Computed values

| formula | symmetry | case | method | result |
|---|---|---|---|---|
| Co<sub>3</sub>Al<sub>2</sub>Ge<sub>2</sub> | Immm | (100) biaxial strain, ε = +1% | LAK | density of electronic states g(E) within roughly 0.2 eV on either side of the Fermi level 0.391 states/eV per atom |
| Ti<sub>2</sub>CoIn | F-43m | - | GGA-PBEsol | heat of formation -0.1 eV atom⁻¹ |